Computed values

When the band of the antisymmetric deformation of CH3 bonded to Al (6 modes per cell) at the reacting site after the step O-SiMe3* + [AlMe2(OiPr)]2 → O-Al2Me3(OiPr)2* + SiMe4 (earlier: SiMe3(NMe2) binds at O-H and loses NMe2 as HNMe2) on OH-terminated α-cristobalite SiO2(101) with 4.9 single Si-OH groups per nm² (computational cell 1.6 nm² in area) is calculated with r2SCAN+rVV10 (remark: not checked against measurements; the product may have lower forms), the IR intensity per cell with the field normal to the surface is 2.6 km/mol.